Calculated properties

formula	case	theory	remark	segregation energy relative to a substitutional site in bulk Ir (negative = favorable segregation) [eV]
Nb-doped Ir Σ5 (310)[001] symmetric tilt grain boundary (fcc)	solute swapped for an Ir atom 2.3 Å from the plane of the boundary, one per 0.94 nm² of boundary area	DFT-r2SCAN	this method missed its lab check	-0.17